| Crystal | Case | Functional | Minimum Ti-Pt distance between adsorbate Ti and surface Pt [Å] |
|---|---|---|---|
| Ti(NMe2)4 adsorbed on clean Pt(111) | undissociated, 0.94 molecules/nm² | rev-vdW-DF2 | 2.75 |